Computed values

| formula | case | functional | remark | result |
|---|---|---|---|---|
| a free-standing (001) film of 6 cation layers cut from tetragonal (P42/nmc) HfO2 | indexed on a 3.6 × 3.6 × 5.2 Å cell, at +1.5% biaxial strain, bare | r2SCAN+rVV10 | not checked against measurements; it may have no barrier to the lower form; only metastable; the k-mesh can miss a band edge | two-surface average ionization energy (IE) 7.55 eV; electron affinity referenced to the mean vacuum level of the two surfaces 3.02 eV; calculated Eg (counting any surface states) 4.52 eV |
| freestanding (-111)-oriented monoclinic Hf0.5Zr0.5O2 (P21/c) thin film with a thickness of 5 cation layers | Hf and Zr in alternate planes, 2×1 cell, bare | r2SCAN+rVV10 | the same calculation in HSE06 missed its lab check; the k-mesh can miss a band edge | bulk-referenced ionization potential (average of the two surfaces) 7.21 eV |
| a free-standing (100) film of 6 cation layers cut from antipolar orthorhombic (Pbca) ZrO2 | indexed on a 10.1 × 5.3 × 5.1 Å cell, with 2 HF taken up on each face per 27 Å² cell | one-shot HSE06 on r2SCAN+rVV10 orbitals and geometries | this method missed its lab check; sensitive to the arrangement of H; the k-mesh can miss a band edge | bulk-referenced ionization potential (average of the two surfaces) 8.79 eV |